Simulation summary

r²SCAN+rVV10 shifted to the HSE06 gap predicts that RbNaInBr3 [P21/m] has a refractive index at long wavelengths of 1.79, an electronic permittivity of 3.22, a refractive index at 589 nm of 1.86, a birefringence at long wavelengths of 0.034, a birefringence at 589 nm of 0.046 and a Abbe number of 16.

DFT (r2SCAN) predicts that Sc₂ZrC₂ [No. 166] has a colour CIELAB (L*) of 66, a colour CIELAB (a*) of 0.00, a colour CIELAB (b*) of -3 and a colour CIELAB (C*) of 3.

DFT (r2SCAN) predicts that CsAcTiO₄ [No. 11] has an electron density of states mass of 0.59 m_e, an effective density of conduction states at 300 K of 1.1e+19 per cm³, a distance to the next conduction band of 0.42 eV, a hole mass of 6.9 m_e, a hole density of states mass of 12 m_e and an effective density of valence states at 300 K of 1.1e+21 per cm³.

DFT (r2SCAN) predicts that CaLa4Ga5 [P4/mmm] has a colour CIELAB (L*) of 84, a colour CIELAB (a*) of -3, a colour CIELAB (b*) of 1 and a colour CIELAB (C*) of 3.

hybrid DFT (HSE06) gives SrDySi₄N₇ [No. 186] (remark: 4f levels left out) a calculated least direct gap of 4.31 eV.

r²SCAN+rVV10 predicts that KInCl₄ [No. 52] has a volume of 30 Å³ per atom.

DFT (r2SCAN) gives SrFe2C2 [I4/mmm] a largest spin moment within a sphere of 1.32 μB.

DFT (r2SCAN) gives WMn₂B [No. 63] a mean Bader charge (W) of 0.52 e, a mean Bader charge (Mn) of 0.26 e and a mean Bader charge (B) of -1.05 e.

r²SCAN+U gives Mn₂AmCmO₆ [No. 31] a field gradient Vzz (Mn) of -0.80 ×10²¹ V/m², a field gradient's asymmetry (Mn) of 0.47, a quadrupole coupling size (Mn) of 6.36 MHz and a highest NQR line (Mn) of 1.84 MHz.

r²SCAN+U predicts that BaSr₂CuF₈ [No. 2] has a field gradient Vzz (Ba) of 8.00 ×10²¹ V/m², a field gradient's asymmetry (Ba) of 0.47, a quadrupole coupling size (Ba) of 45.6 MHz, a highest NQR line (Ba) of 23.7 MHz, a field gradient Vzz (Sr) of -4.01 ×10²¹ V/m² and a field gradient's asymmetry (Sr) of 0.34.

hybrid DFT (HSE06) predicts that Tl₃Cu₂Cl₄F₂ [No. 139] has a calculated band gap of 0.0 eV.

r²SCAN+rVV10 gives Tl2CuBr4 [P4/mmm] a hole mass (in the ab plane) of 1.1 m_e and a hole mass (along c) of 0.47 m_e.

r²SCAN+rVV10 gives AlAsSe4 [C2/c] a shear modulus of 6.5 GPa, a Young's modulus of 16.9 GPa, a Poisson ratio of 0.30, a density of 3.99 g/cm³, a hydrostatic bulk modulus of 11.7 GPa and a universal anisotropy index of 8.0.

r²SCAN+U gives KAmW₄O₁₂ [No. 123] a states at the Fermi level of 0.18 per eV per atom.

DFT (r2SCAN) gives SOBr₂ [No. 29] a r2SCAN gap without the coupling of 2.80 eV.

DFT (r2SCAN) gives Sr₄In₃ [No. 148] (remark: metallic, and in good metals electrons carry most of the heat) a bulk over shear modulus of 1.68, a longitudinal sound speed of 3.25 km/s, a transverse sound speed of 1.87 km/s, a mean sound speed of 2.08 km/s, a Debye temperature of 189 K and a minimum lattice thermal conductivity of 0.36 W/(m K).

DFT (r2SCAN) gives K₂Pt [No. 225] a distance to the next valence band of 0.00 eV.

r²SCAN+U+rVV10 predicts that CsMnInI₄ [No. 11] has a sizes of spin moments (with spin-orbit coupling, Mn) of 4.48 μB.

DFT (r2SCAN) predicts that Zr₅Bi₃S [No. 193] has a states at the Fermi level of 0.46 per eV per atom.

DFT (r2SCAN) gives Ni₃Te₄Se₂ [No. 12] a volume of 21 Å³ per atom.

DFT (r2SCAN) predicts that NiPt₂Cu₂ [No. 12] has a calculated band gap of 0.0 eV.

r²SCAN+rVV10 gives K₃PaCl₇ [No. 8] an electron density of states mass of 15 m_e, an effective density of conduction states at 300 K of 1.5e+21 per cm³, a distance to the next conduction band of its spin of 0.00 eV, a distance to the conduction bottom of the other spin of 0.47 eV, a hole density of states mass of 21 m_e and an effective density of valence states at 300 K of 2.4e+21 per cm³.

r²SCAN shifted to the HSE06 gap+SOC gives CsAu3Se2 [P-3m1] a refractive index at long wavelengths of 2.57, an electronic permittivity of 6.60, a refractive index at 589 nm of 2.86, a birefringence at long wavelengths of 0.151, a birefringence at 589 nm of 0.271 and an onset of direct absorption at 1 per μm of 2.42 eV.

DFT (r2SCAN) gives CaRh3Ga2 [P6/mmm] an interband ε2 (0.5 eV) of 27, an interband ε2 (0.75 eV) of 47, an interband ε2 (1 eV) of 54, an interband ε2 (1.25 eV) of 34, an interband ε2 (1.5 eV) of 18 and an interband ε2 (2 eV) of 13.

r²SCAN+rVV10 predicts that SrAgScTe₃ [No. 11] has a gap slope with pressure of -44.9 meV/GPa, a calculated gap slope with log volume of 1.78 eV, a calculated least direct gap slope with log volume of 0.92 eV and a hydrostatic bulk modulus of 39.6 GPa.

DFT (r2SCAN) predicts that calcium magnesium tungstate (Ca₂MgWO₆) [No. 12] has a hole mass (along c) of 1.5 m_e, a hole mass (along b) of 1.6 m_e and a hole mass (normal to the bc plane) of 14 m_e.

r²SCAN+rVV10 predicts that USe₂Br₂ [No. 12] has a nearest neighbours (Se–Se) of 2.33 Å and a nearest neighbours (U–Br) of 2.86 Å.

DFT (r2SCAN) predicts that Nb₂Ga₅ [No. 127] has a nearest neighbours (Ga–Ga) of 2.75 Å and a nearest neighbours (Nb–Ga) of 2.75 Å.

DFT (r2SCAN) predicts that PdSiSe [No. 29] has a hole mass (along a) of 0.29 m_e, a hole mass (along b) of 0.39 m_e and a hole mass (along c) of 0.57 m_e.

hybrid DFT (HSE06) predicts that KCeTiO4 [P4/nmm] has a calculated least direct gap of 1.77 eV.

r²SCAN+SOC gives AgBiPtS₃ [No. 19] a valence spin splitting of 55 meV, a conduction spin splitting of 110 meV and a conduction spin splitting coefficient α of 1.2 eV Å.

hybrid DFT (HSE06) predicts that LiY₂PtO₆ [No. 14] has a sizes of the largest moments within atomic spheres (Pt) of 0.36 μB and a sizes of the largest moments within atomic spheres (O) of 0.12 μB.